DFT results

With HSE, we obtain for a (0 1 0)-oriented Cu2Au4Ba3 surface (C2/m) (9.2 Å slab) a calculated band gap of 0.0 eV. With HSE12s, we obtain for a sheet of WO2Cl2 (Cc) (3L) (remark: doubtful) a harmonic mean of the directional hole effective masses of 1.884 m₀. Calculations on a (0 0 1)-oriented RbSbO2 surface (C2/c) (7.0 Å slab) with r2SCAN+D3(BJ)-ATM yield an E_vac − E_VBM of 4.5 eV. With HSE, we obtain for the Ni_Co defect in CoRuZrSc (F-43m) (1 of 8 replaced) (remark: doubtful: it includes the strain energy of another functional's geometry) a ΔE_sub of -5.1 eV.